the reaction cyclo[C(CH2CH3)(SiI2)CHCHCHCH]* → cyclo[C(CH2CH3)(SiI)CHCHCHCH]* + I* on Ru/Si-terminated CsCl-type RuSi(110) by harmonic transition-state theory on r²SCAN+rVV10//rev-vdW-DF2 (remark: the same calculation in rev-vdW-DF2 missed its lab check on barriers) → decadic logarithm of the forward rate coefficient in s⁻¹ at 200 °C 8.2, decadic logarithm of the forward rate coefficient in s⁻¹ at 300 °C 8.7, decadic logarithm of the forward rate coefficient in s⁻¹ at 400 °C 9.0, log10 of the reverse reaction rate per site in s⁻¹ at unit coverages and 300 °C 7.2
NH3* → NH2* + H* on Mo(110) already carrying 4.5 × 10¹⁴ N(CH3)2/cm², supercell area of 1.12 nm² by optB88-vdW//rev-vdW-DF2 (remark: the same calculation in rev-vdW-DF2 missed its lab check on clean surfaces' barriers; the barrier may be too high, as the path starts above the reactants' lowest state; the layer rearranges into a higher form than its reference, and a lower one may exist; any barrier to entering the layer is left out) → energy of the activated complex relative to the reactant in the gas phase 0.19 eV
ZnInGaO4 (R3m), Si on Ga's site, with the pure elements as reservoirs by HSE06 (remark: not checked against measurements) → formation energy with the Fermi level at midgap -2.85 eV, equilibrium charge state for a mid-gap Fermi level 1 e, E_form at the VBM (q = +1) -4.37 eV
hydroxylated m-HfO2(001) with 7.6 bridging OH/nm², band of the Hf-Cl stretch of Cl bonded to two Hf (mixed with the skeletal bend at Hf bonded to Cl and six O; one mode per cell) at the reacting site after the step O-H* + HfCl4 → O-HfCl3* + HCl, 1.1 nm² surface cell by PBEsol (remark: the product may have lower forms) → average bond length for the stretching mode 2.425 angstrom
α-quartz SiO2, iridium in an interstitial position, charge +1, spin 1, about C2 symmetry, nucleus: O with 2 Si at 1.63 Å, 2.67 Å from the atom with the most spin, mean of 2 alike by HSE06 → local p-channel spin population (PAW-sphere projection) 0.039 electrons
Al5 cluster adsorbed on clean GaAs(110), lowest in energy among the flat-lying isomers by r²SCAN+rVV10 (remark: the flat form isn't level) → shortest Al-Al internuclear distance in the cluster 2.55 angstrom, shortest distance to a surface As atom 2.51 angstrom, cluster net spin magnetic moment from Hirshfeld analysis 0.5 μ_B, adhesion energy relative to the free cluster frozen in its supported geometry (positive = bound) 7.91 eV
c-In2O3, calcium hopping between interstitial positions, path: the lowest for long-range travel, charge +2 by r2SCAN (remark: not checked against measurements) → lowest eigenvalue of the saddle-point elastic dipole tensor relative to the orientation-averaged ground state (positive for lattice expansion) -2.7 eV, middle eigenvalue of ΔP = P_saddle − ⟨P_ground state⟩, with ⟨ ⟩ the average over orientations (positive for lattice expansion) 6.8 eV, max. principal value of the migration dipole tensor, transition state minus orientational average of the ground state (> 0 for expansion) 15.0 eV
L21 LuCu2In, r2SCAN-relaxed structure by r²SCAN with spin–orbit coupling + Boltzmann transport with a constant mean free path (remark: not checked against measurements) → Δρ⊥/ρ0 (orbital, averaged over three axes, Bλ = 100 T·nm) 1.3 %, Δρ⊥/ρ0 (orbital, averaged over three axes, Bλ = 1000 T·nm) 47 %, orbital Δρ/ρ (B ∥ I, three-axis average, Bℓ = 100 T nm) 0.79 %, orbital Δρ/ρ (B ∥ I, three-axis average, Bℓ = 1000 T nm) 14 %
freestanding anatase-phase (I41/amd) TiO2 nanosheet with (100) faces and 8 cation layers, 2×1 supercell, 2 NH3 adsorbed on each surface per 72 Å² cell by r²SCAN+rVV10 (remark: not checked against measurements) → surface formation energy (mean of both faces, relative to the crystal and free NH3 at 0 K) 0.6 J/m^2
gas-phase reaction Ru(C6H6)(chd) + Si(O)(OSiH3)3 → Ru(cyclo[CH2CHCHCHCHCH])(C6H6) + Si(OH)(OSiH3)3, second reactant: a molecular model of a non-bridging oxygen, which is an Si-O radical; surface modeled: silica; chd: 1,3-cyclohexadiene by ωB97X-D3(BJ) → ΔS_rxn at 298 K and 1 bar -2.9 J/(mol K), ΔZPE of reaction -5.2 kJ/mol
gas-phase ion-pair formation e⁻ + SiH2(OiPr) → SiH2⁻ + OiPr⁺ (rearranged) + e⁻ by B2GP-PLYP-D3(BJ)//ωB97X-D3(BJ) (remark: not checked against measurements) → thermochemical reaction threshold ΔE(0 K) 8.46 eV
corundum (Al2O3), copper in an interstitial position, charge 0, spin 1/2, about C1 symmetry, nucleus: O with 4 Al at 1.87 to 2.00 Å, 1.89 Å from the atom with the most spin by PBEsol on HSE06 geometries (remark: this charge is never the stable one) → isotropic hyperfine parameter a for ¹⁷O -33.8 MHz, b(¹⁷O) in A∥ = a + 2b -1.61 MHz, ¹⁷O quadrupole coupling constant 2.60 MHz, spin density integrated over the atom's Voronoi cell 0.014 electrons